First-principles data

Crystal, Symmetry, System, Theory, Remark, Result, experiment
"AlN (wurtzite), Zn content 16.7% and Zr content 16.7% of cation sites", -, "(0001) film at 0% biaxial strain, one quasi-random Al32Zn8Zr8N48 cell", r²SCAN+rVV10, -, mean Born effective charge of Al (perpendicular to c) 2.64 e; mean Born effective charge of Al (along c) 2.77 e; mean Born effective charge of Zn (perpendicular to c) 1.83 e; mean Born effective charge of Zn (along c) 1.96 e; mean Born effective charge of Zr (perpendicular to c) 3.93 e; mean Born effective charge of Zr (along c) 4.31 e, -
bare Mo(110) surface, -, "C atom (bonded to 2 H, C and S) of intact adsorbed EtSH, coverage 0.89 per nm²", RPBE ΔSCF on r²SCAN+rVV10 geometries, "its lab check passed, but had no case like this; at best metastable, as a reacted form is lower", "core-level C 1s binding energy (from the Fermi level, calibrated to one measured line) 285.14 eV", -
amorphous indium gallium zinc oxide with an atomic ratio of In:Ga:Zn = 10:1:1, -, "In atom (bonded to 5 O; 2.70 Å from the defect) at an O vacancy (charge 0; the missing O was bonded to 4 In; nearest metals In at 1.7 Å, In at 2.3 Å, In at 2.6 Å, In at 2.7 Å and Ga at 3.4 Å)", r2SCAN, "such values missed their lab check, which had only other elements; a learned potential made the glass; it may ionize in a larger cell", quadrupole coupling C_Q of ¹¹⁵In 364 MHz; field-gradient asymmetry η 0.08, -
amorphous indium gallium zinc oxide with an atomic ratio of In:Ga:Zn = 2:3:1, -, "O atom (bonded to 2 In and 1 Ga; 2.95 Å from the defect) at an O vacancy (charge 0; the missing O was bonded to 1 In, 1 Ga and 1 Zn; nearest metals Ga at 1.4 Å, Zn at 2.0 Å, In at 2.0 Å, In at 3.3 Å and Zn at 3.4 Å)", r2SCAN, not checked against measurements; a learned potential made the glass; with the core hole its sign may differ, initial-state O 1s binding-energy shift (relative to its element's mean in the defect-free film) -0.16 eV; initial-state O 1s binding-energy shift (relative to the same atom without the defect) 0.26 eV, -
gas-phase dissociative ionization e⁻ + GeH2(NCMe) → GeH2⁺ (as loosely held pieces) + MeCN + 2 e⁻, -, NCMe: acetonitrile, B2GP-PLYP-D3(BJ)//ωB97X-D3(BJ), not checked against measurements, thermochemical threshold energy at 0 K 9.45 eV, -
"WCl6 + CH3CH(CH3)OH → W(CH3CH(CH3)O)Cl5 + HCl (protonolysis, gas phase)", -, -, ωB97X-D3(BJ), -, W-O distance (new bond in the first product) 1.79 Å; W-O Mayer bond order (new bond in the first product) 1.36; Hirshfeld charge on the W in the first product 0.62 e; H-Cl distance (new bond in the second product) 1.28 Å; H-Cl Mayer bond order (new bond in the second product) 0.99, -
bixbyite In2O3, Ia-3, "vacancy of In, charge -2, spin 1/2, on the In site with 6 O at a mean 2.19 Å, about C1 symmetry, nucleus: In with 6 O at 2.09 to 2.28 Å, 4.91 Å from the atom with the most spin", PBEsol on HSE06 geometries, this charge is never the stable one, quadrupole coupling eQVzz/h of ¹¹⁵In -132 MHz; net spin on the atom (in its Voronoi cell) -0.001 electrons, -
"initially adsorbate-free β-Ga2O3(010) surface in a rearranged configuration, at an adsorbed HBr loading of 10.2/nm²", -, "removal of one surface atom as GaBr3(g), 1.37 nm² cell", rev-vdW-DF2//r²SCAN+rVV10, "not checked against measurements; a rebuilt layer, which a real surface needn't reach; an upper bound", "removal energy (at the easiest site found, with any ligands taken from the surface) 0.94 eV", -
Σ19 (331)[1-10] symmetric tilt grain boundary in fcc Ir, -, -, LAK + Landauer transport, the same calculation in r2SCAN missed its lab check, specific resistance 0.697 fΩ m²; mean electron reflection probability 57.7 %; Landauer conductance per area 0.8277 ×10¹⁵ S/m², -
atomic chlorine adsorbed as a layer on Pt(111), -, 1.29 nm² cell, harmonic free energies on RPBE//rev-vdW-DF2, "rough, and ignores reactions", "equilibrium coverage (200 °C, under 10 Pa of Cl2) 6.2 per nm²; equilibrium coverage (300 °C, under 10 Pa of Cl2) 6.2 per nm²; equilibrium coverage (400 °C, under 10 Pa of Cl2) 4.7 per nm²", -
O vacancy decorated with 2 H near the interface of amorphous SiO2 on amorphous InGaZnO4 (model no. 2), -, 0.4 Å into the amorphous SiO2 from interface 1, HISS, one site in one model; the passivant doesn't stay bonded at the defect; includes a wider rearrangement of the stack; an unsure charge correction; its depth differs with its charge; the same calculation in HSE06 missed its lab check, transition level above valence band of amorphous InGaZnO4 (+4/+2) 2.34 eV, -
dissociative electron attachment to gas-phase Si(SiH3)2 forming SiH3⁻ and Si(SiH3), -, -, r²SCAN-D4//ωB97X-D3(BJ), not checked against measurements, thermochemical threshold energy at 0 K 1.27 eV, -
"one Cu atom on free-standing pristine monolayer MoS2 in the 1H phase, under 6% biaxial tension", -, where it lands, r²SCAN+rVV10, the spin state depends on the k-mesh, Hirshfeld moment of Cu 0.01 μB; net spin moment 1 μB, -
BN, "F-43m, #216", "substitutional Ca solute on the B site at a coherent (111) twin boundary, a rotation twin, charge -1", r2SCAN, not checked against measurements, "segregation energy (on the site nearest the fault plane, negative if bound, from the side of the polar fault on which the guest's energy is lower) -0.142 eV; segregation energy (on the lowest site near the fault, negative if bound, from the side of the polar fault on which the guest's energy is lower) -0.785 eV", -
an O vacancy near the interface of SiO2 on the polar faces of 4H-SiC, -, "0.9 Å into the amorphous SiO2 from interface 1, the Si face, (0001), of 4H-SiC against SiO2, total charge 0, reaction: Si-Si + H2 → Si-H + H-Si", RPBE, one path at one site in one model; may include a change elsewhere in the stack; not checked against measurements, forward barrier 1.41 eV; reverse barrier 2.12 eV; reaction energy (final less initial state) -0.70 eV, -
amorphous SiO2 with 4.1×10¹⁴ OH/cm², -, "reaction O-H* + Ru(tmm)(CO)3 → O-Ru(CO)3(tmm·H)* (Ru(tmm)(CO)3 = tricarbonyl(trimethylenemethane)ruthenium) at a full inhibitor layer of benzotriazole (bound by benzotriazole + OH* → C6H4N3* + H2O; 2.1 per nm²), less one molecule per cell,, 1.45 nm² cell, gas at 10 Pa", transition-state theory on ωB97M-V//r²SCAN+rVV10, "not checked against measurements; a lower path may exist; one patch of a glass that a learned potential made; the product can fall back, so it assumes a further step that takes 1 s; the reference layer relaxed to a lower form; the slab has a lower form; with estimated vibrations", "log10 of the net rate per site in s⁻¹, ignoring competing reactions (150 °C) -12.3; log10 of the net rate per site in s⁻¹, ignoring competing reactions (250 °C) -10.1; log10 of the net rate per site in s⁻¹, ignoring competing reactions (350 °C) -8.6", -
wurtzite GaN, -, substitutional O on the N site, HSE06 + a hydrogenic model with r²SCAN's band mass, the host's gap may be too narrow; this method missed its lab check, transition level above valence band (+1/0) 3.19 eV; transition level below conduction band (+1/0) 0.03 eV, "GaN (P63mc): defect level below the conduction band = 32.6 meV, or 0.0326 eV (for O, donor, tentative impurity identification, optical measurements); GaN (wurtzite, P63mc): defect level below the conduction band = 33 meV, or 0.033 eV (for O, donor)"
gas-phase dissociative ionization e⁻ + HfCpH2 → HfCpH + H⁺ + 2 e⁻, -, -, CCSD(T)//ωB97X-D3(BJ), not checked against measurements; a ground state's spin is unsure; a structure keeps a stray imaginary mode, thermochemical threshold energy at 0 K 16.72 eV, -
2-atom Cu cluster on β-Si3N4(0001) with 6.0 Si-H and 6.0 NH per nm², -, "lowest form found, unreacted with the surface", HSE06+D3(BJ)//r²SCAN+rVV10, the same calculation in r2SCAN+rVV10 missed its lab check, binding energy per atom against isolated adatoms (positive if bound) 1.08 eV; energy to detach one atom as an isolated adatom 2.16 eV; binding energy per atom against free atoms (positive if bound) 1.68 eV, -
a-InGaZnO4 with OH coverage of 6.9 nm⁻², -, "surface Ga atom (bonded to H and 3 O; 1.0 Å below the adsorbate-free surface's top heavy atom) beside reacted B2H6 (split into B2H5 (on O) and H (on Ga)), coverage 0.86 per nm²", r²SCAN ΔSCF on r²SCAN+rVV10 geometries, "its lab check passed, but had no case like this; one small patch, and a learned potential made the glass; the surface is metastable, as it has a lower form; its calibration, in a metal, may not carry over; other products may be lower", "core-level Ga 2p3/2 binding energy (from the vacuum level of the adsorbate-free surface, calibrated to one measured line) 1121.99 eV", -
reaction ScCp2Cl* → ScCpCl* + (Cp)* on Al/Sc-terminated Al3Sc(111), -, -, harmonic transition-state theory on optB88-vdW//rev-vdW-DF2, the same calculation in rev-vdW-DF2 missed its lab check on barriers; DFT didn't follow the whole path, "log10 of the forward rate constant in s⁻¹ (200 °C) 10.1; log10 of the forward rate constant in s⁻¹ (300 °C) 10.5; log10 of the forward rate constant in s⁻¹ (400 °C) 10.8; log10 of the backward rate constant in s⁻¹ (300 °C, per site at unit coverages) 3.9; log10 of the reaction probability per collision from the gas (300 °C) 0.0", -
breakup of the free negative ion SiHClI2⁻ into SiClI2 and H⁻ fragments, -, -, ωB97M-V//ωB97X-D3(BJ), not checked against measurements, dissociation energy at 0 K 4.19 eV, -
gaseous AlH⁺, -, "doublet, cation of: aluminium monohydride", ωB97X-D3(BJ), -, zero-point energy 0.107 eV; harmonic wavenumber 1723 cm-1, -
4H-CSi, -, "Ge–H defect pair (Ge(Si)–H(i)), 4H polytype, charge 0, spin 1/2, on the quasi-cubic site of Si, about Cs symmetry", PBEsol on HSE06 geometries, this charge is never the stable one, net spin on all the C atoms 0.38 electrons; net spin on all the Ge atoms 0.00 electrons; net spin on all the H atoms 0.42 electrons; net spin on all the Si atoms 0.20 electrons, -